La replacing Sr (La(Sr)) (10-fold site) in tetragonal Sr4As2O (I4/mmm, No. 139) (sublattice concentration 1/20) was studied in PBE (remark: doubtful: it includes the strain energy of another functional's geometry), where its substitutional energy equals 0.41 eV.

Within r2SCAN+SOC, In replacing Al (In(Al)) (next to 12 Al) in tetragonal CuAl3 (P4/mmm, No. 123) (sublattice concentration 1/24) (remark: doubtful: it includes the strain energy of another functional's geometry) is found to have a substitutional energy of 0.78 eV.

Within PBEsol, Mn replacing Mo (Mn(Mo)) (next to 1 Mo, 4 Si, 6 Ta and 4 Zr) in orthorhombic Zr3Ta3Mo2Si4 (Amm2, No. 38) (sublattice concentration 1/4) is found to have a substitutional energy of 0.85 eV.

Within PBE+D3(BJ), Sb replacing Se (Sb(Se)) (site 3 of 3) in trigonal ordered MoS0.5Se1.5 (P3m1, No. 156) (sublattice concentration 1/12) is found to have a substitutional energy of 1.91 eV.

Ga replacing Cd (Ga(Cd)) in rhombohedral ordered Mg0.5Cd0.5S (R-3m, No. 166) (sublattice concentration 1/7) was studied in SevenNet-0 (machine-learned potential), where its substitutional energy equals 0.46 eV.

Within rSCAN, Pb replacing Al (Pb(Al)) (site 3 of 3) in trigonal ordered Ga0.5Al0.5As (P3m1, No. 156) (sublattice concentration 1/12) (remark: doubtful: it includes the strain energy of another functional's geometry) is found to have a substitutional energy of 2.32 eV.

Mn replacing Nb (Mn(Nb)) in L21 NbNi2Al (sublattice concentration 1/8) was studied in PBEsol, where its substitutional energy equals 0.71 eV.

Within TPSS, Fe replacing Ti (Fe(Ti)) in delta-TiH2 (sublattice concentration 1/8) (remark: doubtful: it includes the strain energy of another functional's geometry) is found to have a substitutional energy of 2.29 eV.

Within PBE, Ga replacing In (Ga(In)) in rhombohedral ZnInAlS4 (R3m, No. 160) (sublattice concentration 1/4) is found to have a substitutional energy of 0.32 eV.

Within PET-OMAD-S (machine-learned potential), W replacing Sc (W(Sc)) (site 2 of 2) in hexagonal Sc6CdIn (P-6m2, No. 187) (sublattice concentration 1/18) is found to have a substitutional energy of 1.19 eV.

Pb replacing Sb (Pb(Sb)) in trigonal ScGe2SbTe5 (P3m1, No. 156) (sublattice concentration 1/4) was studied in MACE-MPA-0 (machine-learned potential) (remark: doubtful: it includes the strain energy of another functional's geometry), where its substitutional energy equals -0.49 eV.

Within PBE+D3(BJ), S replacing F (S(F)) in L-SbOF (sublattice concentration 1/8) is found to have a substitutional energy of 4.35 eV.

Within PET-MAD-S 1.6 (machine-learned potential), Sb replacing As (Sb(As)) (site 1 of 5) in rhombohedral ordered Ga0.6Al0.4As (R3m, No. 160) (sublattice concentration 1/20) is found to have a substitutional energy of 0.70 eV.

Within vdW-DF2, P replacing S (P(S)) (site 5 of 6) in trigonal HgZn2S3 (P3m1, No. 156) (sublattice concentration 1/18) (remark: doubtful: it includes the strain energy of another functional's geometry) is found to have a substitutional energy of 1.67 eV.

Within PET-OMat-S (machine-learned potential), Sb replacing Se (Sb(Se)) in rhombohedral ordered CdS0.5Se0.5 (R3m, No. 160) (sublattice concentration 1/7) is found to have a substitutional energy of 2.20 eV.

Te replacing I (Te(I)) (site 1 of 2) in β-BiI (sublattice concentration 1/12) was studied in r²SCAN (remark: doubtful: it includes the strain energy of another functional's geometry), where its substitutional energy equals 1.09 eV.

Ga replacing Ge (Ga(Ge)) in tetragonal WGeSi (I4mm, No. 107) (sublattice concentration 1/9) was studied in PBEsol, where its substitutional energy equals -0.14 eV.

Within r²SCAN, Sb replacing Si (Sb(Si)) (site 2 of 2) in α-Si3N4 (sublattice concentration 1/12) (remark: doubtful: it includes the strain energy of another functional's geometry) is found to have a substitutional energy of 7.01 eV.

Si replacing B (Si(B)) (site 1 of 2) in trigonal GaB2As3 (P3m1, No. 156) (sublattice concentration 1/8) was studied in LDA (remark: doubtful: it includes the strain energy of another functional's geometry), where its substitutional energy equals 0.70 eV.

Sn replacing Mo (Sn(Mo)) (site 1 of 2) in triclinic MoSSe (P-1, No. 2) (sublattice concentration 1/8) was studied in PBE+D3(BJ), where its substitutional energy equals 4.83 eV.

Ga replacing Al (Ga(Al)) (site 2 of 5) in monoclinic CuAl7 (P2/m, No. 10) (sublattice concentration 1/28) was studied in PBE+D3(BJ) (remark: doubtful: it includes the strain energy of another functional's geometry), where its substitutional energy equals 0.06 eV.

Te replacing Br (Te(Br)) in tetragonal LiBr (I4/mmm, No. 139) (1-in-16 doping, with +2% equibiaxial strain parallel to (001)) was studied in MACE-MPA-0 (machine-learned potential), where its substitutional energy equals 3.04 eV.

Within MACE-MPA-0 (machine-learned potential), Cd replacing Sc (Cd(Sc)) (12-fold site) in monoclinic ScBAs2 (Cm, No. 8) (sublattice concentration 1/9) is found to have a substitutional energy of 2.71 eV.

Within PET-OMat-S (machine-learned potential), Ge replacing B (Ge(B)) in hexagonal RbMgBO3 (P6_3/mmc, No. 194) (sublattice concentration 1/6) is found to have a substitutional energy of 3.79 eV.